| formula | symmetry | case | observed | theory | result |
|---|---|---|---|---|---|
| zinc-blende TiC | - | (110) slab, film thickness 8.3 Å | - | LAK | CBM depth below vacuum 3.31 eV |
| β-Si₃N₄ | - | - | Si3N4 (amorphous): band gap 5.0 eV (approximate value) | mBJ | calculated width of the largest electronic gap close to E_F 5.793 eV; calculated energy gap between occupied and unoccupied states 5.793 eV |
| B33 ZrNi | Cmcm | - | - | LDA | density of states within about 0.2 eV of the Fermi energy 0.711 states/eV per atom; Fermi-surface average of v_F 3.058 10⁵ m/s |
| Cu₄SrAs₂ | R3̄m | neutral strontium vacancy (VSr), 28-site supercell | - | PBE+D3(BJ) | density of states within about 0.4 eV of the Fermi energy 0.244 states/eV per atom |
| Sn₂CGe | R3m | neutral tin-on-germanium antisite (SnGe), 28-site supercell | - | PBEsol | density of states within about 0.4 eV of the Fermi energy 0.233 states/eV per atom |
| MgCdO2 | P4/mmm | - | - | AM05 | highest Gamma-point phonon wavenumber of the calculated cell 488.5 1/cm; mixing enthalpy with respect to Fm3̄m CdO and Fm3̄m MgO 115.5 meV/atom |
| zinc-blende ZnO | - | (110) slab, film thickness 6.5 Å | bulk ZnO (zinc blende, F-43m): band gap 3.27 eV | HSE06@PBE | calculated minimum direct energy gap 3.020 eV |
| Cd4MgZnSe2Te4 | P3m1 | - | - | PET-OMAD-S (machine-learned potential) | volume per atom 30.8 A^3/atom |
| Si₃CGe₂ | I4̄m2 | (100) slab, film thickness 9.1 Å | - | PBE | density of states within about 0.2 eV of the Fermi energy 0.257 states/eV per atom |
| Zn₂BeS₂Te | Imm2 | neutral tellurium vacancy (VTe), pure-element reservoirs, 30-atom supercell | - | PBE | ΔE_f 2.02 eV |
| ZnYAsO | P4/nmm | (100) slab, film thickness 4.0 Å | - | HSE06@PBE | CBM depth below vacuum 2.98 eV |
| GaAlN2 | - | (11-20) film, about 8 Å thick, with B for the outermost Ga | - | PBE | CBM depth below vacuum 3.20 eV |